DFT results

crystal & space group & method & result \\
\hline
NH$_{4}$AuI$_{3}$ & No. 2 & r²SCAN+rVV10 & g(E$_{F}$) 0.073 per eV per atom \\
YVO$_{3}$ & No. 74 & r²SCAN+U shifted to the HSE06 gap & long-wavelength index of refraction 2.21; electronic contribution to the dielectric constant 4.86; refractive index at a wavelength of 589 nm 2.35; optical anisotropy Δn in the long-wavelength limit 0.247; Δn at 589 nm 0.401; direct absorption onset at α = 1 μm⁻¹ 2.74 eV \\